First-principles data

According to r2SCAN, CdSnO3 [R-3c] has an atomic volume of 12.4 Å³ per atom.
At the r2SCAN level, CaRh3Ge2 [P6/mmm] (remark: doubtful) shows a N(E) within ~0.4 eV of EF of 0.406 states/eV per atom.